Compound; Symmetry; System; Theory; Remark; Result
BaTiSe2H2; Pmm2, no. 25; Cl incorporated on the Se sublattice (6-fold site), 1 in 8; PBE; doubtful; total spin magnetic moment of the cell 1 μ_B
SrFCl; P63/mmc, no. 194; (11-20)-oriented surface, 8.2 Å film; PBE+D3; -; IP 6.75 eV
ordered Mg0.25Zn0.75Te; P63mc, no. 186; -; PET-MAD-S 1.6 (machine-learned potential); -; E_form -0.70 eV atom⁻¹
CdZn2S3; P3m1, no. 156; As incorporated on the S sublattice (next to 1 Cd and 3 Zn), 3.7% As; PBE; -; "lattice constant a 3.962 Å; cell parameter along the c axis 9.781 Å; mean distance between the dopant and its 4 nearest neighbours 2.479 Å; relative change in volume per atom 0.484 %"
ordered Ge0.5Si0.5O2; C2, no. 5; neutral vacant Si site, 36-atom cell; r2SCAN; -; "average displacement of first-nearest-neighbor atoms away from the defect site -0.143 Å; largest displacement of a host atom 0.859 Å"
SrTiNi2Sb2; R3m, no. 160; (11-20)-oriented surface, 6.5 Å film; PBE; -; "average distance from each atom to its closest neighbor 2.528 Å; slab thickness d between the centres of the outermost atoms 4.862 Å; min. internuclear distance 2.252 Å"
PtTe2; -; two-dimensional crystal; HSE06@PBE; -; IP 4.92 eV
hexagonal MoP; -; (11-20)-oriented surface, 9.6 Å film; LDA; doubtful: it includes the strain energy of another functional's geometry; E_surf 2.83 J m-2
BeFeCo2; Fm-3m, no. 225; -; MACE-MPA-0 (machine-learned potential); -; mean atomic volume 10.4 Å^3/atom
InAlPAs; P3m1; (11-20) surface, 8.1 Å film; HSE06@PBE; -; electron affinity χ 3.57 eV
α-LiAlO2; -; (11-20)-oriented surface, 7.0 Å film; PBEsol; -; E_surf 2.25 J m-2
Li4MgHg2Ge; R3m, no. 160; neutral vacant Li site (next to 3 Ge, 4 Hg, 4 Li and 3 Mg), 32-atom cell, from the pure elements; r2SCAN+D3(BJ); -; E_f 1.11 eV